Within GGA-PBE, Ga2SbAs (P-4m2) (+2.25% shear strain between [100] and [001]) is found to have a calculated direct band gap of 0.243 eV. Experiment gives unstrained GaAs0.5Sb0.5 (alloy, F-43m) a band gap of 0.81 eV.
Cd1 Hg1 Mg1 Se3 (P3m1) was studied in mBJ, where its directional harmonic mean hole mass ⟨1/mh*⟩⁻¹ equals 0.342 m₀.